DFT results

compound; space group; system; method; result
Ti2VBC2; Cmcm; (101) surface; DFT-r2SCAN; work function Φ 4.33 eV
BeAl2Si2O8; I41/acd; -; DD-RSH-CAM; computed DD-RSH-CAM E_g(min. direct) − E_g(fundamental) 0.10 eV